Crystal, Symmetry, Case, Functional, Result
orthorhombic KSrSiTe3, "Cmcm, no. 63", -, r2SCAN, volumetric mass density 3.79 g/cm3; E_hull (compound itself excluded from the hull) 5 meV atom⁻¹; cohesive energy of the solid 3.46 eV per atom
Aurivillius-phase barium bismuth titanate, "Cmc2_1, no. 36", -, r²SCAN+U, atomic volume 13.1 Å³/atom
triclinic AgBi8Sc7(BO3)16, "P-1, no. 2", -, r²SCANh, calculated SOC-corrected band gap 1.73 eV; E_hull (compound itself excluded from the hull) 15 meV atom⁻¹
cubic TiSnF6, "Fm-3m, no. 225", substrate: MgO(001), r2SCAN, in-plane strain for the best simple epitaxial match to (001)-oriented MgO 1.3 %; epitaxial strain on MgO(001) at the optimal symmetry-conserving lattice match 1.3 %; misfit strain ε on the MgO(001) substrate (optimal simple match with symmetry preserved) 1.3 %; smallest commensurate supercell area on MgO(001) with strain ≤ 2% 35 Å²
BiCu2SbS4, Pmn21, -, r²SCAN+D4, highest longitudinal piezoelectric stress constant 0.42 C/m²; maximum longitudinal piezoelectric coefficient d33 7.1 pC/N; maximum longitudinal piezoelectric voltage coefficient 24.7 mV m/N; max. piezoelectric shear coefficient d_shear 17.5 pC/N; piezoelectric d coefficient for hydrostatic loading 1.1 pC/N; maximum electromechanical coupling coefficient k_t² 0.6 %
Na4Cu6Mg2As4S13, I-42m, -, HSE06, formation energy from the elements -0.65 eV per atom
NdMo6S8, R-3, -, r2SCAN, atomic volume 18.6 Å³/atom
trigonal LaHfSbO6, "P312, no. 149", -, r2SCAN, modulus of elasticity in shear 57 GPa; E 151 GPa
tetragonal MgCo4Si2, "P4_2/mnm, no. 136", -, r2SCAN, largest atomic magnetic moment 1.51 Bohr magnetons; Js 0.74 T; magnitude of the spin polarization at the Fermi level 49 %; E(lowest non-FM order) − E(FM) 44 meV per magnetic atom
orthorhombic Cd2Si2SbAs3, "P222_1, no. 17", -, r²SCAN+rVV10, modulus of elasticity in shear 32 GPa; E 82 GPa
tetragonal Rb3SiH3S2, "I4cm, no. 108", -, HSE06, calculated smallest direct gap 4.21 eV; calculated SOC-corrected band gap 4.09 eV; volumetric mass density 2.49 g/cm3; E_hull (compound itself excluded from the hull) 35 meV atom⁻¹
SrCa2(OH)F5, R-3m, -, HSE06, calculated smallest direct gap 6.44 eV